Calculated properties

RPBE at r2SCAN's lattice run on wurtzite GaN, nearest-neighbor Be_i–Ca_Ga pair, +1 charge state, slightly distorted from Cs to C1 symmetry (remark: further local modes may be missing) finished: shortest Be–N bond length at the defect = 1.600 Å